Computed values

Q: What does r²SCAN+rVV10 give for AlEt3 adsorbed on bare NiSi(010), in the setting Pnma, whose b is the shortest axis (intact molecule, surface coverage 0.89 nm^-2) (remark: not checked against measurements; the thin slab distorts; counts from the monomer, though the vapour can be largely dimers; the surface is metastable, as it has a lower form; at best metastable, as a reacted form is lower in r2SCAN+rVV10)?
A: The adsorption energy (negative if bound) is -1.75 eV.

Task: estimate the r²SCAN on r²SCAN+rVV10 geometries result for an isolated slab with 6 metal-atom layers built from bulk non-polar Pbcn Hf0.5Zr0.5O2 in the (100) orientation (Miller indices referred to a 4.9 × 5.7 × 5.2 Å cell, alternating Hf and Zr planes, under -1.5% biaxial strain, clean surfaces) (remark: not checked against measurements; it may have no barrier to the lower form; only metastable).
Answer: surface energy (mean of both faces, relative to the equally strained crystal) 2.11 J/m², energy relative to the bulk monoclinic (P21/c) phase without strain 751.4 meV per cation and magnitude of the difference between its faces' vacuum levels 0.44 eV

Q: What does r²SCAN give for the B–B complex (B_{Si}–B_{Si}) in low quartz (silicon dioxide) (charge -1, C1 symmetry, local vibrational mode: the highest of 3, in a phonon gap) (remark: its lab check passed, but had no case like this)?
A: The isotope shift of the harmonic wavenumber (¹⁰B in place of ¹¹B at both of the defect's B) is 20.5 cm-1 and the isotope shift of the harmonic wavenumber (³⁰Si in place of ²⁸Si at a nearby Si) is -4.1 cm-1.

Q: What does PBE0-D3(BJ)/SMD//B3LYP-D4 give for the aqueous reaction H3PO4 + Al(OH)2(OAlF2(H2O))(H2O) → P(O)(OH)2(OAlF2(H2O)) + Al(OH)3(H2O) (in pure water, 1 M undissociated molecules, continuum solvation only) (remark: checked against only a few measurements)?
A: The Gibbs energy of reaction at 25 °C is 6.4 kJ/mol.

Q: What does optB88-vdW//r²SCAN+rVV10 give for the reaction [C5H4N]* + MoCl5 → Cl* + [C5H4N]MoCl4* at a full inhibitor layer of pyridine (bound by pyridine → C5H4N* + ½ H2; 4.5 per nm²) on pristine (100) surface of TiN (A = 1.78 nm² per cell) (remark: not checked against measurements; a structure isn't fully relaxed; from a constrained structure, not a true saddle; its electronic state is in doubt; the adsorbed precursor is ionized, so this holds only at about one per cell)?
A: The activation barrier (from the adsorbed state) is 3.89 eV.

Task: estimate the RPBE//rev-vdW-DF2 result for the deposition of PtSi(s) from Pt(CH2CHCH2)2(g) and 1/3 Si3H8(g), releasing 2 CH3CHCH2(g) and 1/3 H2(g) (remark: this method missed its lab check, putting depositions too far uphill).
Answer: electronic reaction energy -3.06 eV, reaction free energy with each gas at 1 bar (200 °C) -3.69 eV, reaction free energy with each gas at 1 bar (300 °C) -3.84 eV and reaction free energy with each gas at 1 bar (400 °C) -3.99 eV

Task: estimate the r²SCAN result for interstitial Li in monoclinic HfO2 in P21/c (net spin 1 μB at charge 0 and 0 μB at charge -1) (remark: one charge is never the lowest (negative U); one charge would lose its carrier to a band; such barriers missed their lab check, and real ones can be far lower).
Answer: classical capture barrier from the configuration-coordinate curves (electron capture at charge 0) 0.16 eV

Q: What does HSE give for the O-site F dopant in amorphous InGaZnO (In/Ga/Zn = 3/1/1) (on a fourfold O site with Zn (2.00, 2.06 Å) and In (2.12, 2.21 Å) neighbors in the pristine host, Fermi energy at the conduction band edge, with respect to ½F2 and ½O2) (remark: a learned potential made the glass; not checked against measurements; one site in one model; in a larger cell the conduction band may take its electrons)?
A: The formation energy (charge -1) is 0.62 eV.

Q: What does ωB97M-V/SMD//B3LYP-D4 give for Si-Si scission by HF(aq) (Si model cluster: Si(SiH3)2(OH)-SiH3) (microsolvated by 6 extra waters, 1 mol/L etchant, associative route) (remark: this method missed its lab check)?
A: The Gibbs energy of the reactant complex relative to the separated reactants (25 °C) is 23.8 kJ/mol, the Gibbs energy of the first transition state relative to the separated reactants (Si-F forms, 25 °C) is 58.9 kJ/mol, the Gibbs energy of the first intermediate relative to the separated reactants (adduct, 25 °C) is 51.5 kJ/mol, the Gibbs energy of the second transition state relative to the separated reactants (Si-Si breaks, 25 °C) is 93.4 kJ/mol, the Gibbs energy of the second intermediate relative to the separated reactants (with the bond broken and a new group on the center, 25 °C) is 82.3 kJ/mol and the Gibbs energy of the product complex relative to the separated reactants (25 °C) is -81.7 kJ/mol.

Task: estimate the LAK + Boltzmann transport with a constant mean free path result for LaNiGa in P21/c (r2SCAN structure, axes a < b < c) (remark: not checked against measurements).
Answer: transverse orbital magnetoresistance Δρ/ρ (averaged over three axes, with field times mean free path at 100 T nm) 2.7 %, transverse orbital magnetoresistance Δρ/ρ (averaged over three axes, with field times mean free path at 1000 T nm) 74 %, longitudinal orbital magnetoresistance Δρ/ρ (averaged over three axes, with field times mean free path at 100 T nm) 1.2 % and longitudinal orbital magnetoresistance Δρ/ρ (averaged over three axes, with field times mean free path at 1000 T nm) 20 %

Q: What does harmonic transition-state theory on RPBE//rev-vdW-DF2 give for the reaction Mo(H2O)(NH)* → Mo(NH)* + H2O* on Mo/N-terminated β-Mo2N(001) (remark: the program warned about an electronic state)?
A: The log10 of the backward rate constant in s⁻¹ (300 °C, per site at unit coverages) is 10.1.

Q: What does r²SCAN give for H_i at the I1 fault lying in the (0001) plane in indium(III) nitride in No. 186 (defect charge of +1)?
A: The Bader charge of H (on the lowest site in the fault) is 0.23 e, the distance from H to its nearest atom (on the lowest site in the fault) is 1.017 Å, the Bader charge of H (far from the fault) is 0.23 e and the distance from H to its nearest atom (far from the fault) is 1.017 Å.

Task: estimate the PBEsol ΔSCF on HSE06 geometries result for an O atom (bonded to 2 Si at 1.61 Å with an angle of 157°; 3.5 Å from the defect's centre; 2.2 Å into the amorphous SiO2 from the interface) at a Si dangling bond (backed by three Si) with As in place of the Si (charge 0; 0.6 Å into the Si0.75Ge0.25 from the interface) in a stack of SiO2 on (001)-oriented Si0.75Ge0.25 strained to match the silicon lattice (remark: atoms' shifts narrowly missed their lab check; one small model of the interface; the alloy is an ordered stand-in).
Answer: core-level O 1s binding-energy shift (relative to the same atom without the defect) -0.04 eV, initial-state part of the O 1s shift (relative to the same atom without the defect) -0.03 eV and final-state (screening) part of the O 1s shift (relative to the same atom without the defect) -0.01 eV

Q: What does optB88-vdW//r²SCAN+rVV10 give for the reaction [C11H19O2]* + Ru(EtCp)2 → EtCp* + [C11H19O2]Ru(EtCp)* (Ru(EtCp)2 = bis(ethylcyclopentadienyl)ruthenium) at a full inhibitor layer of 2,2,6,6-tetramethyl-3,5-heptanedione (enol) (bound by Hthd → C11H19O2* + ½ H2; 1.9 per nm²) on clean Ru(0001) surface (A = 1.57 nm² per cell) (remark: not checked against measurements; from a constrained structure, not a true saddle)?
A: The transition-state energy (relative to the separated reactants) is 5.75 eV and the activation barrier (from the adsorbed state) is 6.56 eV.

Task: estimate the scalar-relativistic r²SCAN result for a pair of neutral Mg and In atoms in vacuum (lowest state found, V(r)/(Z_1Z_2e²/4πε_0r)) (remark: not checked against measurements).
Answer: screening function (0.2 Å apart) 0.249, screening function (0.25 Å apart) 0.192, screening function (0.3 Å apart) 0.152, screening function (0.35 Å apart) 0.124, screening function (0.4 Å apart) 0.101 and screening function (0.45 Å apart) 0.0816

Task: estimate the scalar-relativistic CCSD(T) result for a pair of neutral O and Ca atoms in vacuum (lowest state found, referenced to the free atoms) (remark: not checked against measurements).
Answer: interaction energy (1.5 Å apart) -1.820 eV